Calculations on strontium hexaaluminate (SrAl<sub>12</sub>O<sub>19</sub>) with HSE06 hybrid DFT yield a calculated band gap of 6.55 eV. In experiments on SrAl12O19 (P63/mmc), the band gap is 7.6 eV (magnetoplumbite, approximate).

With r²SCAN+rVV10, we obtain for Cd<sub>2</sub>P<sub>2</sub>Se<sub>6</sub> [C2/m] a magnetic moment of 0.00 μB per atom.

With the study of adsorption in HSE06 (starting from r²SCAN's structures), we obtain for the (10-10) surface of Ta8Rh [R-3] an adsorption energy of H by HSE06 of -1.215 eV.

Calculations on Mn6Co5Ga [Cmmm] (double counting: fixed, kelvin: 600) with r²SCAN+DMFT at 600 K with a fixed double counting, paramagnetic yield a paramagnet's gap by DMFT of 0.0 eV, a paramagnet's largest lasting local moment along one axis by DMFT of 3.26 μB and a largest instantaneous local moment along one axis by DMFT of 3.49 μB.

Calculations on the (100) surface of Ti11Se4 [C2/m] with r2SCAN meta-GGA (remark: perhaps lowered by a distortion) yield a surface energy of 1.47 J/m².

With r2SCAN meta-GGA, we obtain for the (100) surface of Fe17Ni12 [I-43m] a surface energy of 2.24 J/m².

With r2SCAN meta-GGA, we obtain for Pt3Au [R-3m] a shear modulus of 49 GPa and a Young's modulus of 137 GPa.

With r²SCAN+rVV10, we obtain for MgTi<sub>4</sub>N<sub>5</sub> [C2/m] a calculated band gap of 0.00 eV.